Simulation summary

MoP2 (space group C2/m), (1 0 0) slab, 7.4 Å film by DFT (PBE) -> DOS within ~0.2 eV of EF 0.431 states/eV per atom
Pt (space group Fm-3m), (1 1 0) slab, 7.0 Å film by DFT (PBE) -> DOS within ~0.2 eV of EF 1.930 states/eV per atom
WSiC2 (space group P3m1) by r2SCAN+rVV10 -> DOS within ~0.2 eV of EF 0.361 states/eV per atom
Ni2Al5 (space group C2/m) by revPBE -> DOS within ~0.2 eV of EF 0.354 states/eV per atom
ordered Zr0.5Ti0.5Si (space group P21/m), (0 1 0) slab, 7.4 Å film by DFT-LDA -> DOS within ~0.2 eV of EF 0.591 states/eV per atom
NiFe (space group Cccm) by RPBE -> DOS within ~0.2 eV of EF 0.940 states/eV per atom, spin polarization near the Fermi level -66.40 %, largest local spin magnetic moment μ_spin 2.664 μB [experimental value: Fe0.5Ni0.5 (alloy, Fm-3m): ordered moment = 2.6 μB (for Fe, neutron diffraction and magnetometry)]
Nb4CoSi (space group P4/mcc), (101) surface, 3.9 Å film by AM05 -> DOS within ~0.2 eV of EF 1.066 states/eV per atom
GeSi2C2Sn (space group P3m1) by r2SCAN+D3(BJ)-ATM -> DOS within ~0.2 eV of EF 0.099 states/eV per atom